crystal, system, method, remark, result
reaction Ru(acac)2(CO)2* → Ru(acac)(CO)2* + acac* on Ru(0001) precovered with 5.7 NH per nm², "1.59 nm² cell, acac: acetylacetonate", harmonic transition-state theory on r²SCAN+rVV10//rev-vdW-DF2, "the same calculation in rev-vdW-DF2 missed its lab check on clean surfaces' barriers; DFT didn't follow the whole path; may be too fast, as any rise to the separated fragments isn't counted", base-10 logarithm of the forward reaction rate constant in s⁻¹ at 200 °C 5.3; base-10 logarithm of the forward reaction rate constant in s⁻¹ at 300 °C 6.9; base-10 logarithm of the forward reaction rate constant in s⁻¹ at 400 °C 8.0
amorphous SiO2 with 4.1 Si-CH3 per nm², "O atom (in O4Ru; bonded to Ru, and to Si of the surface) of reacted RuO4 (turned into CH3O4Ru (with CH3 from the slab, on Si)), coverage 0.69 per nm²", r²SCAN+rVV10, "one small patch, and a learned potential made the glass; other products may be lower", O–Ru bond length 1.91 Å; d(O–Si_surf) 1.62 Å; height z (z = 0 at the top heavy atom of the adsorbate-free surface) 0.2 Å
AlHCl/Ir(111) adsorption system, -, r²SCAN+rVV10//rev-vdW-DF2, the same calculation in rev-vdW-DF2 missed its lab check; a bond is so stretched that an adsorbate may be little more than its pieces, formation energy referenced to solid aluminum and HCl gas -4.15 eV
hydroxylated (-111)-oriented monoclinic HfO2 bearing 2.3 terminal hydroxyls and 2.3 bridging hydroxyls (OH) per nm², "etch step HF(g) → F (on 1 Hf) + H (on 1 O) (HF splitting its H-F bond, starting over Hf and O), surface unit cell of 1.31 nm²", ωB97M-V//r²SCAN+rVV10, not checked against measurements, reaction energy from the separated reactants to the product -1.69 eV